Crystal	Space group	Functional	Remark	Result
monoclinic Ir$_3$La$_6$Te	P2$_1$/m, monoclinic	r2SCAN+rVV10	-	elongation of the equilibrium morphology 1.19; flatness of the Wulff polyhedron 1.26; relative area of the most exposed facet family in the Wulff construction 22 %; ⟨γ⟩_Wulff 0.86 J m⁻²; 5 nm particle formation energy -0.708 eV atom⁻¹; ECS sphericity 0.90
orthorhombic Zr$_3$SiC	Cmcm, orthorhombic	r²SCAN	-	elongation of the equilibrium morphology 1.03; flatness of the Wulff polyhedron 1.16; relative area of the most exposed facet family in the Wulff construction 39 %; ⟨γ⟩_Wulff 1.996 J m⁻²; 5 nm particle formation energy -0.606 eV atom⁻¹; ECS sphericity 0.93
tetragonal InPd$_2$La$_2$	P4/mbm, tetragonal	r2SCAN+rVV10	-	elongation of the equilibrium morphology 1; flatness of the Wulff polyhedron 1.04; relative area of the most exposed facet family in the Wulff construction 41 %; ⟨γ⟩_Wulff 1.152 J m⁻²; 5 nm particle formation energy -0.662 eV atom⁻¹; ECS sphericity 0.95
orthorhombic Zr$_4$BN	Imma, orthorhombic	r²SCAN	-	elongation of the equilibrium morphology 1.02; flatness of the Wulff polyhedron 1.123; relative area of the most exposed facet family in the Wulff construction 45 %; ⟨γ⟩_Wulff 1.86 J m⁻²; 5 nm particle formation energy -0.634 eV atom⁻¹; ECS sphericity 0.90
BZT (Ta$_2$ZnBa$_3$O$_9$)	-	r²SCAN	-	elongation of the equilibrium morphology 1; flatness of the Wulff polyhedron 1.14; relative area of the most exposed facet family in the Wulff construction 38 %; ⟨γ⟩_Wulff 1.06 J m⁻²; 5 nm particle formation energy -2.994 eV atom⁻¹; ECS sphericity 0.96
orthorhombic NiGe	Pnma, orthorhombic	r²SCAN	-	elongation of the equilibrium morphology 1.03; flatness of the Wulff polyhedron 1.067; relative area of the most exposed facet family in the Wulff construction 26 %; ⟨γ⟩_Wulff 1.41 J m⁻²; 5 nm particle formation energy -0.115 eV atom⁻¹; ECS sphericity 0.95
tetragonal NbZrN	P4/nmm, tetragonal	r²SCAN	-	elongation of the equilibrium morphology 1; flatness of the Wulff polyhedron 1.05; relative area of the most exposed facet family in the Wulff construction 42 %; ⟨γ⟩_Wulff 1.989 J m⁻²; 5 nm particle formation energy -1.015 eV atom⁻¹; ECS sphericity 0.88
Cu2SnTe3	Imm2	r2SCAN+rVV10	-	elongation of the equilibrium morphology 1.02; flatness of the Wulff polyhedron 1.01; relative area of the most exposed facet family in the Wulff construction 33 %; ⟨γ⟩_Wulff 0.451 J m⁻²; 5 nm particle formation energy -0.049 eV atom⁻¹; ECS sphericity 0.94
Zn2SeS	P-4m2	r2SCAN+rVV10	-	elongation of the equilibrium morphology 1; flatness of the Wulff polyhedron 1.01; relative area of the most exposed facet family in the Wulff construction 67 %; ⟨γ⟩_Wulff 0.61 J m⁻²; 5 nm particle formation energy -0.786 eV atom⁻¹; ECS sphericity 0.91
tetragonal Ta$_2$S	P4/nmm, tetragonal	r2SCAN+rVV10	-	elongation of the equilibrium morphology 1; flatness of the Wulff polyhedron 5.26; relative area of the most exposed facet family in the Wulff construction 69 %; ⟨γ⟩_Wulff 0.83 J m⁻²; 5 nm particle formation energy -0.526 eV atom⁻¹; ECS sphericity 0.62
rhombohedral As$_2$Te$_2$S	R$\bar{3}$m, rhombohedral	r2SCAN+rVV10	-	elongation of the equilibrium morphology 1; flatness of the Wulff polyhedron 1.79; relative area of the most exposed facet family in the Wulff construction 33 %; ⟨γ⟩_Wulff 0.25 J m⁻²; 5 nm particle formation energy 0.015 eV atom⁻¹; ECS sphericity 0.87
orthorhombic GaTi$_4$C$_2$	Cmcm, orthorhombic	r²SCAN	-	elongation of the equilibrium morphology 1.02; flatness of the Wulff polyhedron 1.05; relative area of the most exposed facet family in the Wulff construction 50 %; ⟨γ⟩_Wulff 2.146 J m⁻²; 5 nm particle formation energy -0.571 eV atom⁻¹; ECS sphericity 0.89
NbV3C2	Imma	r²SCAN	-	elongation of the equilibrium morphology 1.06; flatness of the Wulff polyhedron 1.07; relative area of the most exposed facet family in the Wulff construction 27 %; ⟨γ⟩_Wulff 2.81 J m⁻²; 5 nm particle formation energy -0.216 eV atom⁻¹; ECS sphericity 0.96
monoclinic Ba$_5$Si$_8$O$_{21}$	C2/c, monoclinic	r2SCAN+rVV10	-	elongation of the equilibrium morphology 1.005; flatness of the Wulff polyhedron 1.19; relative area of the most exposed facet family in the Wulff construction 27 %; ⟨γ⟩_Wulff 1.08 J m⁻²; 5 nm particle formation energy -3.092 eV atom⁻¹; ECS sphericity 0.90
orthorhombic In$_2$PdSr	Cmcm, orthorhombic	r2SCAN+rVV10	-	elongation of the equilibrium morphology 1; flatness of the Wulff polyhedron 1.18; relative area of the most exposed facet family in the Wulff construction 30 %; ⟨γ⟩_Wulff 0.952 J m⁻²; 5 nm particle formation energy -0.518 eV atom⁻¹; ECS sphericity 0.95
tetragonal Bi$_2$ZnBa	I4/mmm, tetragonal	r²SCAN	-	elongation of the equilibrium morphology 1.03; flatness of the Wulff polyhedron 1; relative area of the most exposed facet family in the Wulff construction 47 %; ⟨γ⟩_Wulff 0.43 J m⁻²; 5 nm particle formation energy -0.501 eV atom⁻¹; ECS sphericity 0.94
SrNb2O6	P21/c	r²SCAN	-	elongation of the equilibrium morphology 1.11; flatness of the Wulff polyhedron 1.01; relative area of the most exposed facet family in the Wulff construction 45 %; ⟨γ⟩_Wulff 0.944 J m⁻²; 5 nm particle formation energy -3.029 eV atom⁻¹; ECS sphericity 0.92
trigonal Er$_2$CI$_2$	P$\bar{3}$m1, trigonal	r2SCAN+D4	-	elongation of the equilibrium morphology 1; flatness of the Wulff polyhedron 3.81; relative area of the most exposed facet family in the Wulff construction 65 %; ⟨γ⟩_Wulff 0.21 J m⁻²; 5 nm particle formation energy -1.159 eV atom⁻¹
Ti2AlC MAX phase	P63/mmc	r²SCAN	-	elongation of the equilibrium morphology 1.09; flatness of the Wulff polyhedron 1; relative area of the most exposed facet family in the Wulff construction 40 %; ⟨γ⟩_Wulff 2.20 J m⁻²; 5 nm particle formation energy -0.546 eV atom⁻¹; ECS sphericity 0.93
TaMn3	P3m1	r2SCAN+rVV10	-	elongation of the equilibrium morphology 1.05; flatness of the Wulff polyhedron 1; relative area of the most exposed facet family in the Wulff construction 42 %; ⟨γ⟩_Wulff 2.67 J m⁻²; 5 nm particle formation energy 0.221 eV atom⁻¹; ECS sphericity 0.97
C15 Cr$_2$Hf	-	r²SCAN	-	elongation of the equilibrium morphology 1; flatness of the Wulff polyhedron 1; ⟨γ⟩_Wulff 2.18 J m⁻²; 5 nm particle formation energy 0.347 eV atom⁻¹; ECS sphericity 0.98
orthorhombic Ca$_2$Si	Pnma, orthorhombic	r2SCAN+rVV10	-	elongation of the equilibrium morphology 1.02; flatness of the Wulff polyhedron 1.02; relative area of the most exposed facet family in the Wulff construction 15 %; ⟨γ⟩_Wulff 0.921 J m⁻²; 5 nm particle formation energy -0.361 eV atom⁻¹; ECS sphericity 0.96
hexagonal CuZr$_5$Sb$_3$	P6$_3$/mcm, hexagonal	r²SCAN	-	elongation of the equilibrium morphology 1.14; flatness of the Wulff polyhedron 1; relative area of the most exposed facet family in the Wulff construction 56 %; ⟨γ⟩_Wulff 1.34 J m⁻²; 5 nm particle formation energy -0.551 eV atom⁻¹; ECS sphericity 0.93
tetragonal ZnHgMg$_2$Se$_4$	I$\bar{4}$2m, tetragonal	r2SCAN+rVV10	-	elongation of the equilibrium morphology 1; flatness of the Wulff polyhedron 1.01; relative area of the most exposed facet family in the Wulff construction 65 %; ⟨γ⟩_Wulff 0.52 J m⁻²; 5 nm particle formation energy -0.868 eV atom⁻¹; ECS sphericity 0.91
tetragonal Zn$_2$GeTe$_4$	I$\bar{4}$2m, tetragonal	r2SCAN+rVV10	-	elongation of the equilibrium morphology 1.08; flatness of the Wulff polyhedron 1; ⟨γ⟩_Wulff 0.41 J m⁻²; 5 nm particle formation energy -0.204 eV atom⁻¹; ECS sphericity 0.90
pyrochlore Hf$_2$La$_2$O$_7$	-	r²SCAN	-	elongation of the equilibrium morphology 1; flatness of the Wulff polyhedron 1; relative area of the most exposed facet family in the Wulff construction 100 %; ⟨γ⟩_Wulff 1.332 J m⁻²; 5 nm particle formation energy -3.695 eV atom⁻¹; ECS sphericity 0.93
hexagonal Ta$_2$Hf	P6$_3$/mmc, hexagonal	r²SCAN	-	elongation of the equilibrium morphology 1.05; flatness of the Wulff polyhedron 1; relative area of the most exposed facet family in the Wulff construction 44 %; ⟨γ⟩_Wulff 2.18 J m⁻²; 5 nm particle formation energy 0.397 eV atom⁻¹; ECS sphericity 0.97
orthorhombic CoHfP	Pnma, orthorhombic	r²SCAN	-	elongation of the equilibrium morphology 1.01; flatness of the Wulff polyhedron 1.06; relative area of the most exposed facet family in the Wulff construction 34 %; ⟨γ⟩_Wulff 2.157 J m⁻²; 5 nm particle formation energy -0.868 eV atom⁻¹; ECS sphericity 0.94
trigonal Ta$_2$Sr$_4$O$_9$	P$\bar{3}$c1, trigonal	r2SCAN+rVV10	-	elongation of the equilibrium morphology 1; flatness of the Wulff polyhedron 1.31; relative area of the most exposed facet family in the Wulff construction 42 %; ⟨γ⟩_Wulff 0.99 J m⁻²; 5 nm particle formation energy -3.156 eV atom⁻¹
ScGe2	Cmcm	r²SCAN	with most of the surface rearranged	elongation of the equilibrium morphology 1.13; flatness of the Wulff polyhedron 1.02; relative area of the most exposed facet family in the Wulff construction 47 %; ⟨γ⟩_Wulff 1.041 J m⁻²; 5 nm particle formation energy -0.423 eV atom⁻¹; ECS sphericity 0.94
CoSc3O7	Amm2	r²SCAN	-	elongation of the equilibrium morphology 1.06; flatness of the Wulff polyhedron 1.05; relative area of the most exposed facet family in the Wulff construction 41 %; ⟨γ⟩_Wulff 1.101 J m⁻²; 5 nm particle formation energy -2.736 eV atom⁻¹; ECS sphericity 0.90
orthorhombic MnSr$_2$As$_2$	Ibam, orthorhombic	r2SCAN+rVV10	-	elongation of the equilibrium morphology 1.13; flatness of the Wulff polyhedron 1.26; relative area of the most exposed facet family in the Wulff construction 31 %; ⟨γ⟩_Wulff 0.823 J m⁻²; 5 nm particle formation energy -1.007 eV atom⁻¹; ECS sphericity 0.92